Simulation summary

r²SCAN run on Ag2CaMg4 [No. 136] finished: n(Ag 4d) per atom summed over filled states = 9.9, silver 4d band centre (filled states only, Fermi level at zero) = -5.30 eV
r²SCAN+rVV10 run on GaSiTe [No. 166] finished: n(Ga 4s) per atom summed over filled states = 1.1, VBM-referenced center of mass of the occupied Ga 4s partial DOS = -7.28 eV, n(Ga 4p) per atom summed over filled states = 1.9, n(Si 3p) per atom summed over filled states = 2.8, VBM-referenced center of mass of the occupied Si 3p partial DOS = -3.79 eV, n(Te 5s) per atom summed over filled states = 1.7
r²SCAN run on LiTe2F9 [P-1] finished: n(Te 5s) per atom summed over filled states = 1.6, VBM-referenced center of mass of the occupied Te 5s partial DOS = -7.59 eV, n(Te 5p) per atom summed over filled states = 1.5, VBM-referenced center of mass of the occupied Te 5p partial DOS = -4.69 eV, n(F 2p) per atom summed over filled states = 5.6, VBM-referenced center of mass of the occupied F 2p partial DOS = -3.13 eV
r²SCAN+U run on Cs2USeBr5 [I4mm] finished: n(Cs 5p) per atom summed over filled states = 6.0, VBM-referenced center of mass of the occupied Cs 5p partial DOS = -7.40 eV, n(U 6d) per atom summed over filled states = 2.6, n(U 5f) per atom summed over filled states = 2.8, VBM-referenced center of mass of the occupied U 5f partial DOS = -1.02 eV, n(Se 4p) per atom summed over filled states = 4.4
r²SCAN run on CaIr2TaV [No. 119] finished: n(Ta 5d) per atom summed over filled states = 4.1, tantalum 5d band centre (filled states only, Fermi level at zero) = -3.13 eV, n(V 3d) per atom summed over filled states = 3.9, vanadium 3d band centre (filled states only, Fermi level at zero) = -2.25 eV, n(Ir 5d) per atom summed over filled states = 8.0, iridium 5d band centre (filled states only, Fermi level at zero) = -3.75 eV
r²SCAN run on Cu4In2MnSc [No. 123] finished: n(Sc 3d) per atom summed over filled states = 2.0, scandium 3d band centre (filled states only, Fermi level at zero) = -2.14 eV, n(Mn 3d) per atom summed over filled states = 5.6, manganese 3d band centre (filled states only, Fermi level at zero) = -3.28 eV, n(Cu 3d) per atom summed over filled states = 9.7, copper 3d band centre (filled states only, Fermi level at zero) = -3.36 eV
r²SCAN+U+rVV10 run on CoCsI4Tl [No. 11] finished: n(Cs 5p) per atom summed over filled states = 6.0, VBM-referenced center of mass of the occupied Cs 5p partial DOS = -7.25 eV, n(Tl 6s) per atom summed over filled states = 2.0, VBM-referenced center of mass of the occupied Tl 6s partial DOS = -3.94 eV, n(Tl 6p) per atom summed over filled states = 0.9, n(Co 3d) per atom summed over filled states = 7.4
r²SCAN run on Ba2MgPt4In3 [P-4m2] finished: n(In 5p) per atom summed over filled states = 2.3, indium 5p band centre (filled states only, Fermi level at zero) = -2.98 eV